First-principles data

amorphous HfO2 with 6.7 OH per nm², reaction [C4H9S]* + HfCp2Cl2 → Cl* + [C4H9S]Hf(C5H5)2Cl (HfCp2Cl2 = dichlorobis(cyclopentadienyl)hafnium) at a full inhibitor layer of butanethiol (bound by BuSH + OH* → C4H9S* + H2O; 3.3 per nm²), 1.19 nm² cell, gas at 10 Pa
functional: transition-state theory on optB88-vdW//r2SCAN+rVV10
remark: not checked against measurements; an unconfirmed saddle; one patch of a glass that a learned potential made; with estimated vibrations
E_a(from adsorbed state, 250 °C) in the Arrhenius rate law: 0.94 eV
log10 k_fwd (k_fwd in s⁻¹, adsorbed reactant) at 250 °C: 2.4
log10(k_−1/s⁻¹) for the reverse step at 250 °C: 9.3
base-10 logarithm of the reactive sticking coefficient, 250 °C: -6.7

nitrided SiO2 on Si(001), Si atom (bonded to 1 F at 1.60 Å and 3 Si at 2.34 to 2.40 Å; bonded to the added F; 1.4 Å into the Si from the interface) at a Si dangling bond (backed by three Si) with added F (charge 0; 0.6 Å into the Si from the interface) in a stack
functional: PBEsol ΔSCF on HSE06 geometries
remark: atoms' shifts narrowly missed their lab check; one small model of the interface; the frozen core made Si's shifts 12% too large in test molecules
Si 2p CLS vs. the average BE inside defect-free Si: 0.99 eV
silicon 2p chemical shift excluding final-state screening, referred to the average photoemission line inside the Si without the defect: 0.63 eV
final-state contribution to the Si 2p core-level shift relative to the mean line inside defect-free Si: 0.36 eV

P42/nmc Hf0.5Zr0.5O2 containing 12.5 cation% Gd, 6.25 cation% Ge and compensating vacancies on 3.12% of O sites, fully relaxed, single Hf13Zr13Gd4Ge2O62 SQS
functional: HSE06 on r2SCAN+rVV10 geometries
remark: not checked against measurements; 4f levels left out
ΔE_HOMO relative to the polar Pca2_1 phase, aligned at the anions: 0.05 eV
conduction-band offset relative to the polar Pca21 phase (anion-aligned): 0.33 eV

bare (001) surface of C54-TiSi2, Cl atom (in Cl4Ta; bonded to Ta, and to Ti of the surface; Cl-Ta 2.43 Å, Cl-surface Ti 2.43 Å; one of 2 alike) of reacted TaCl5 (split into Cl4Ta (on Si and Ti) and Cl (on Ti)), at a coverage of 0.64/nm²
functional: PBEsol ΔSCF on r2SCAN+rVV10 geometries
remark: its lab check passed, but had no case like this; the thin slab distorts; the surface is metastable, as it has a lower form; other products may be lower
chlorine 2p3/2 electron binding energy below the Fermi level after calibration against a single experimental peak: 199.40 eV

InGaZnO4 [P2/m], interstitial O, Ga and Zn ordered in rows, charge -2, atom: Ga with 5 O at 1.87 to 1.98 Å, 1.9 Å from the defect
functional: r2SCAN ΔSCF
remark: such values missed their lab check, which had only other elements
ΔBE(Ga 2p) vs. defect-free bulk: -1.07 eV
initial-state component of the gallium 2p XPS chemical shift, referenced to the defect-free host: -1.03 eV
final-state term of the Ga 2p CLS (referenced to the defect-free bulk): -0.04 eV

gaseous bis(cyclopentadienyl)dimethylzirconium (ZrCp2Me2), C atom (bonded to H, 2 C and Zr; one of 10 alike), isolated-molecule calculation
functional: r2SCAN ΔSCF on r2SCAN+rVV10 geometries
remark: its lab check passed, but lacked some of these elements
C 1s CEBE (vs. vacuum, calibrated to one measured line): 290.10 eV
C 1s binding energy shift relative to C bonded to 4 H in gas-phase CH4: -0.74 eV
initial-state contribution to the C 1s core-level shift relative to C bonded to 4 H in gas-phase CH4: 0.90 eV
final-state term of ΔBE(C 1s) vs. gas-phase CH4 (reference C bonded to 4 H): -1.64 eV

Heusler InAg2Li
functional: r2SCAN + Boltzmann transport
remark: this method missed its lab check
electron mean free path at 295 K, ρλ/ρ_ph: 13.0 nm
current-weighted electron mean free path at 295 K: 13.6 nm

gaseous HfF, name: hafnium monofluoride
functional: ωB97M-V without VV10//ωB97X-D3(BJ)
remark: not checked against measurements
static isotropic electronic polarizability α_iso: 12.3 Å3

amorphous In-Ga-Zn oxide (In:Ga:Zn = 2:1:1), O atom (bonded to 2 In and 1 Ga; 2.46 Å from the defect) at interstitial H (charge -1; as a hydroxyl; nearest metals Zn at 2.4 Å, Zn at 2.5 Å, In at 2.6 Å, In at 2.8 Å and In at 3.0 Å)
functional: HSE06 on r2SCAN geometries
remark: such values missed their lab check; a learned potential made the glass; metals trap two of the electrons, and in HSE06 such forms are almost never as stable as charge +1
C_Q(¹⁷O): 4.68 MHz

MoO2Br2 adsorbed on Mo(110) precovered with 10.7 Si per nm², 1.12 nm² cell
functional: optB88-vdW//rev-vdW-DF2
remark: the same calculation in rev-vdW-DF2 missed its lab check on clean surfaces; an adsorbed state may be short-lived
adsorbate binding energy (negative = attractive): -2.31 eV

O-deficient site (V_O) with added N close to the a-HfO2/a-InGaZn4O7 interface, 0.2 angstroms inside the HfO2 (amorphous) from interface 1
functional: r²SCAN
remark: one site in one model; the defect moves or rebonds away from this site; a lower structure may be missing; includes a wider rearrangement of the stack; not checked against measurements
dissociation energy for release of a free N atom, defect charge q = +2 in both initial and final states: 0.37 eV
binding energy E_b referenced to an isolated N atom, positive for a bound state, for the Fermi level at the valence band maximum of amorphous InGaZn4O7: 0.93 eV
energy released on binding a free N atom, with the Fermi level at mid-gap of amorphous InGaZn4O7: 0.37 eV

perovskite SrTiO3/BaZrO3 (111) superlattice, 3/1 cation-layer stacking, stress-free
functional: r2SCAN+rVV10
remark: not checked against measurements
relative energy ΔE referenced to 0.75 perovskite SrTiO3 and 0.25 perovskite BaZrO3: 125.3 meV per formula unit

amorphous In-Ga-Zn oxide (In:Ga:Zn = 1:1:2), O atom (bonded to 1 In, 1 Ga and 1 Zn at 1.82 to 2.19 Å), defect-free, quenched sample 5
functional: LAK on r2SCAN geometries
remark: such values missed their lab check; a learned potential made the glass
C_Q(¹⁷O): 4.37 MHz

clean CoSi2(111) surface with Si–Co–Si trilayer termination, C atom (in C4CoO4; bonded to O and Co, and to Co of the surface) of reacted Co2(CO)8 (split into 2 × C4CoO4 (on Co and Si)), at a coverage of 0.91/nm²
functional: r2SCAN+rVV10
remark: other products may be lower
C-O bond distance: 1.18 angstrom
C-Co bond distance: 2.02 angstrom
C–Co bond length to the surface: 1.84 angstrom
vertical offset Δz from the highest non-H atom of the pre-adsorption surface: 1.6 angstrom

Zn at the [001] Σ13 (320) symmetric tilt grain boundary in fcc Cu, Γ = 1/0.69 atoms/nm²
functional: r²SCAN
remark: this method missed its lab check
E_seg at the most favorable segregation site, relative to a substitutional site in bulk Cu (negative if bound): -0.18 eV

SnMe(NMe2)3 adsorbed on hydroxylated α-Al2O3(0001), with 15.3 bridging OH per nm², not dissociated, surface concentration 0.73E14 cm-2
functional: r2SCAN+rVV10
substrate deformation energy E_def,sub: 0.16 eV
E_def(adsorbate): 0.26 eV
adsorbate-surface interaction energy E_int at the adsorbed geometry: -1.53 eV
nonlocal dispersion component of E_ads: -0.65 eV

HfZrO4 [P21], interstitial Ti, an ordered alloy, in the growth that favours it most, with chemical potentials relative to the elements of -0.28 eV for Ti
functional: r2SCAN with HSE06 band edges
remark: a lower state may be missing; not checked against measurements
formation energy in the +3 charge state with the Fermi level at the valence band maximum: -7.55 eV
formation energy in the +2 charge state with the Fermi level at the valence band maximum: -4.26 eV
formation energy in the +1 charge state with the Fermi level at the valence band maximum: -0.15 eV
formation energy in the 0 charge state with the Fermi level at the valence band maximum: 4.14 eV

interstitial F in non-crystalline In-Zn oxide of metal ratio In:Zn = 1:3, site occupied as fluoride at defect charge -1, Zn cations 2.09, 2.10 and 2.21 Å from F, electron chemical potential at the CBM, ½F2 reference state
functional: DD-PBE0
remark: a learned potential made the glass; not checked against measurements; one site in one model
formation energy in charge state -1: -3.09 eV

dissociative electron capture by gaseous WI3 to give WI2 + I⁻
functional: r2SCAN-D4//ωB97X-D3(BJ)
remark: not checked against measurements
thermochemical threshold E_th(0 K): 0.12 eV

aqueous-phase ligand substitution [Cu(H2O)6]²⁺ + C2H3O3⁻ → [Cu(C2H3O3)(H2O)4]⁺ + 2 H2O, ligand, in any protonation state: glycolate
functional: LC-ωPBE-D3(BJ)/SMD//B3LYP-D4 with no outer waters
remark: the same calculation in ωB97M-V/SMD missed its lab check; the method's mean absolute error on like measurements is 8.8 log units
log10 of the association constant at 25 °C: 9.5

amorphous mixed oxide of indium, gallium and zinc in the atomic proportions 4:1:1, O atom (bonded to 2 In and 2 Ga at 1.91 to 2.39 Å), undefected host, quenched structure no. 1
functional: r2SCAN with semicore states
remark: such values missed their lab check; a learned potential made the glass
C_Q(¹⁷O): 4.50 MHz

quartz (silicon dioxide) [P3221, trigonal], complex formed by hafnium on the silicon site and hydrogen at an interstitial site, charge state -1, C1 symmetry
functional: PBEsol at r2SCAN's lattice
H-Si bond distance at the defect in the 72-site cell with one k-point: 1.719 angstrom

isolated neutral Si–Rh atom pair, lowest electronic state found, relative to the separated-atom limit
functional: scalar-relativistic PBE0
remark: not checked against measurements
pair potential V(r) at r = 0.2 Å: 11299.5 eV
pair potential V(r) at r = 0.25 Å: 6923.3 eV
pair potential V(r) at r = 0.3 Å: 4550.9 eV
pair potential V(r) at r = 0.35 Å: 3169.2 eV
pair potential V(r) at r = 0.4 Å: 2255.2 eV
pair potential V(r) at r = 0.45 Å: 1612.0 eV

an O vacancy near the interface of amorphous HfO2 on amorphous InGa3Zn2O8, 2.6 Å into the amorphous InGa3Zn2O8 from interface 2, at a site bonded to 1 Ga + 1 In + 1 Zn, Fermi level at the VBM of amorphous InGa3Zn2O8, against O2 molecules
functional: HISS
remark: one site in one model; not checked against measurements
defect formation energy in charge state +1: 1.43 eV
defect formation energy in charge state 0: 4.41 eV

formation of Al(N(CH3)2)* and Cl* from Al(N(CH3)2)Cl* on the Al-terminated (110) facet of Al3Ti
functional: harmonic transition-state theory on RPBE//rev-vdW-DF2
log10(k_f/s⁻¹) at 200 °C: 3.6
log10(k_f/s⁻¹) at 300 °C: 5.2
log10(k_f/s⁻¹) at 400 °C: 6.3
log10 of the reverse rate constant in s⁻¹ at 300 °C, per site at unit coverages: 12.9

second intermediate species formed as HF splits the silicon–nitrogen bond of Si(NH2)3-N(CH3)SiH3 (a cluster mimicking SiCN) in aqueous solution, 3 further explicit waters, etchant at 1 mol/L, associative path; at this point: adduct
functional: ωB97M-V/SMD//B3LYP-D4
Wiberg bond index of the Si–N bond to the leaving group: 0.54
central Si atomic charge (IAO): 1.76 e
leaving-nitrogen IAO charge: -0.84 e
Si-F Wiberg bond order (new bond): 0.47

the gas-phase dissociative electron attachment e⁻ + SnF3(NH2) → SnF3 + NH2⁻
functional: r2SCAN-D4//ωB97X-D3(BJ)
remark: not checked against measurements
thermochemical threshold E_th(0 K): 2.32 eV

thermal ALD of TiAl on Al-terminated γ-TiAl(110) using sequential pulses of TiBr4, AlCl3 and H2, doses: 10 Pa for 2 s then 100 Pa for 10 s then 100 Pa for 10 s, with 5 s purges
functional: a mean-field microkinetic model on RPBE//rev-vdW-DF2 (worse than guessing on published processes)
remark: this model missed its lab check; saturation is unsure, as dense layers rebuild the surface; etching; that may be false, as this functional puts deposition too far uphill; the amount may depend on the film's assumed reach
net growth per cycle of aluminum at a deposition temperature of 200 °C: -4.1 atoms/nm²
net growth per cycle of titanium at a deposition temperature of 200 °C: -4.1 atoms/nm²
net growth per cycle of aluminum at a deposition temperature of 300 °C: -7.5 atoms/nm²
net growth per cycle of titanium at a deposition temperature of 300 °C: -7.5 atoms/nm²
net growth per cycle of aluminum at a deposition temperature of 400 °C: -7.5 atoms/nm²
net growth per cycle of titanium at a deposition temperature of 400 °C: -7.5 atoms/nm²

oxygen vacancy in TaN(001)/amorphous SiO2/TaN(001) capacitor stack with 4.0 nm⁻² of additional oxygen, 2.0 Å from the outermost atomic plane of the electrode at interface 2, coordinated by 1 Si and 1 Ta, 8.0×10¹³ cm⁻²
functional: HSE
remark: one site in one model
Bader electron transfer from the defect to the electrode: 0.27

Mo(HCl)(NH2) adsorbed on Mo/N-terminated β-Mo2N(001)
functional: rev-vdW-DF2
remark: this method missed its lab check; some starts fell apart, so it may be short-lived
E_f (vs. Mo(s), HCl(g), NH3(g), H2(g)): 0.03 eV

Pca21-phase ZrO2 doped with 3.12% La and 3.12% Al (cation-site basis) and containing 1.56% compensating O vacancies (O-site basis), zero stress, single Zr30LaAlO63 SQS cell, homogeneous polarization switching with polar and spacer layers interchanged
functional: GGA-PBEsol
remark: not checked against measurements
E_reversed − E_initial (dopants fixed in place): 15.0 meV per formula unit
c-axis spontaneous polarization, half the polarization change on switching: 47.8 μC cm⁻²

elementary step WO2I* + * → WOI* + O* on tetragonal WSi2(112) with Si termination
functional: RPBE//rev-vdW-DF2
remark: this method puts whole depositions too far uphill; the surface itself rearranges
ΔE_r (each adsorbed species calculated separately): 0.15 eV